DFT results

## Ta5Mo3 (C2/m), (010) facet, 6.4 Å thin film
PET-MAD-S 1.6 (machine-learned potential) results
specific surface energy: 3.33 J/m^2

## Pd2Si (P31m), Mg substituting for Pd (4-fold site), 1 in 18
DFT-HSE06 results
remark: doubtful: it includes the strain energy of another functional's geometry
ΔE_sub: 1.27 eV

## Co2Cu5 (Immm)
DFT (LDA) results
net magnetization: 0.42 μ_B/atom

## elpasolite K2NaCuF6
DD-RSH-CAM results
remark: not the ground state
largest atomic spin magnetic moment: 1.515 μB